Computed values

Calculations on the band of the twist of NH2 bonded to Hf and Si (mixed with the wag of NH2 bonded to Hf and Si; the higher in wavenumber of 2 such; one mode per cell) at the reacting site after the step N-HfCl3* + NH3 → N-HfCl2(NH2)* + HCl (earlier: HfCl4 binds at N-H and loses Cl as HCl) on β-Si3N4(0001) with 6.0 NH2/nm² and 6.0 NH/nm² (A_cell = 1.5 nm²) with r2SCAN+rVV10 (remark: such values missed their lab check in r2SCAN+rVV10; the product may have lower forms) yield a ν̃_harm of 1101 1/cm.

Calculations on the C-F pair (C_i–F_i) in Si (silicon) (charge 0, Cs symmetry, local vibrational mode: the 3rd highest of 3, mainly a stretch of Si-F) with r2SCAN meta-GGA yield a ν_harm of 721 1/cm, a harmonic vibrational frequency (64-site supercell, single k-point) of 720 1/cm, a vibrational frequency in the harmonic approximation with the defect's C labelled as ¹³C rather than ¹²C of 720 1/cm and a harmonic LVM frequency ω with one ³⁰Si instead of ²⁸Si at a distance of 1.65 Å from the defect F atom of 712 1/cm.

Calculations on the As-H pair (As_Si–H_i) in quartz (silica) (P3221, #154) (charge 0, C1 symmetry, local vibrational mode: the 2nd highest of 4, in a phonon gap) with HSE06 at r2SCAN's lattice (remark: its lab check passed, but had no case like this) yield a ν_harm of 1030 1/cm.

Calculations on a vacancy of O next to interstitial H in monoclinic HfO2 (P21/c) (charge -2, at a 4-fold site of O, C1 symmetry, local vibrational mode: the highest of 3) with HSE06 at r2SCAN's lattice yield a ν_harm of 1494 1/cm.

With r2SCAN meta-GGA, we obtain for the C-C pair (C_Si–C_i) in 4H-silicon carbide (4H polytype, charge +1, Cs symmetry, local vibrational mode: the 7th highest of 7, mostly of atoms other than the defect's C and C, in a phonon gap) (remark: its lab check passed, but had no case like this) a ν_harm of 705 1/cm.

With rev-vdW-DF2, we obtain for the band of the wag of NH2 bonded to Al and Hf (mixed with the twist of NH2 bonded to Al and Hf; one mode per cell) at the reacting site after the step N-H* + Hf(NMe2)4 → N-Hf(NMe2)3* + HNMe2 on AlN(10-10), with one NH2 on each top Al and one H on each top N (0.9 nm² cell) (remark: the product may have lower forms) a ν̃_harm of 824 1/cm.